Calculated properties

LAK on r²SCAN geometries predicts that an O atom (neighbours Ga at 1.82 Å (which has 4 O), In at 2.21 Å (7 O), In at 2.22 Å (5 O); 2.97 Å from the defect) at an O vacancy (charge 0; the missing O was bonded to 1 In and 2 Ga; nearest metals In at 1.7 Å, Ga at 1.8 Å, Ga at 2.8 Å, Ga at 3.1 Å and In at 3.3 Å) in amorphous In-Ga oxide (In:Ga = 1:2) (remark: such values missed their lab check; a learned potential made the glass; includes a lasting rearrangement of the glass) has a ¹⁷O quadrupole coupling C_Q (eQV_zz/h) of 2.69 MHz and an electric field gradient asymmetry parameter of 0.44.

HSE06+D3(BJ) gives an O vacancy near the a-Al2O3/SnO(001) interface (1.5 Å into the amorphous Al2O3 from interface 2, at a site bonded to 3 Al) (remark: one site in one model; one charge is only metastable; this method missed its lab check) a (+1/0) charge transition level above the VBM of SnO of -0.44 eV, an EC − Et (+1/0, SnO) of 0.68 eV, a (+1/0) charge transition level above the a-Al2O3 VBM of 2.93 eV and a (+1/0) charge transition level below the CBM of amorphous Al2O3 of 2.51 eV.

LAK ΔSCF on r²SCAN geometries gives a Zn atom (with a share of the trapped electrons; neighbours O at 1.99, 2.00 and 2.44 Å; nearest metal Zn at 2.41 Å; 1.46 Å from the defect) at an O vacancy with one H 2.9 Å away (charge -1; as H on metal; the missing O was bonded to 1 In and 3 Zn; the metals nearest to the vacant site are Zn at 1.5 Å, Zn at 1.6 Å, Zn at 1.9 Å, In at 2.7 Å and In at 2.9 Å) in amorphous In-Zn oxide (In:Zn = 1:2) (remark: not checked against measurements; a learned potential made the glass; metals trap two of the electrons, and in HSE06 such forms are almost never as stable as charge +1; without the cell's charged background, about 0.2 eV higher per unit of positive charge) a core-electron binding energy shift ΔCEBE of Zn 2p from the Zn mean in the defect-free film of 0.78 eV.

HSE06 + one-dimensional multiphonon theory predicts that chromium replacing gallium (Cr_Ga) in CuAu-type As2GaIn (net spin 3 μB at charge 0 and 4 μB at charge -1) (remark: other routes probably dominate; such values missed their lab check badly, and real capture can be far faster) has an electron capture cross-section σn at 300 K via direct multiphonon emission, defect charge q = 0 before capture of 1.8e-22 cm², an electron capture cross-section σn at 150 K via direct multiphonon emission, defect charge q = 0 before capture of 2.1e-22 cm², an electron capture cross-section σn at 450 K via direct multiphonon emission, defect charge q = 0 before capture of 1.5e-22 cm², a direct multiphonon electron capture coefficient at 300 K for the defect in charge state 0 of 1.1e-14 cm³/s and an activation energy of the electron capture cross-section near 300 K, charge state 0 of -0.01 eV.

r²SCAN+rVV10 predicts that polar o-ZrO2 with 6.25% of the cations replaced by Tm and 1.56% of the O sites left vacant as compensation (stress-free, one quasi-random Zr30Tm2O63 cell) has an average transverse effective charge Z*T of Tm of 3.92 e, an average transverse effective charge Z*T of Zr of 5.34 e and an average transverse effective charge Z*T of O of -2.67 e.

r²SCAN-D4/SMD//B3LYP-D4 with no outer waters gives the aqueous conversion of [Pd(C10H12N2O8)]²⁻ (square planar, singlet, ligand bound by 2 amine N and 2 carboxyl O) to [Pd(C10H12N2O8)(H2O)]²⁻ (square planar, singlet, ligand bound by 2 amine N and 1 carboxyl O) (balanced by liquid water; ligand, in any protonation state: ethylenediaminetetraacetate) (remark: not checked against measurements) a ΔG°(25 °C) of 15.7 kJ mol⁻¹.

transition-state theory with Eckart tunneling on ωB97M-V//ωB97X-D3(BJ) gives the gas-phase protolysis GeH2F2 + HF → GeHF3 + H2 (remark: this method missed its lab check on rates) a log₁₀[k∞(100 °C)/(cm³ molec⁻¹ s⁻¹)] of -31.4, a log₁₀[k∞(200 °C)/(cm³ molec⁻¹ s⁻¹)] of -27.5, a log₁₀[k∞(300 °C)/(cm³ molec⁻¹ s⁻¹)] of -24.8 and a log₁₀[k∞(400 °C)/(cm³ molec⁻¹ s⁻¹)] of -23.0.

PBEsol ΔSCF on r²SCAN+rVV10 geometries predicts that a surface O atom (bonded to H and Si, and to B of the adsorbate; level with the adsorbate-free surface's top heavy atom) beside intact adsorbed BCl3 on Si0.5Ge0.5(100) surface with OH bound to the Si atom and H to the Ge atom of each dimer, on alternating sides of the row (coverage 0.82 per nm²) (remark: its lab check passed, but had no case like this; one random arrangement of the alloy) has an O 1s BE (vs. E_vac of the adsorbate-free surface, one-point calibration to experiment) of 538.61 eV.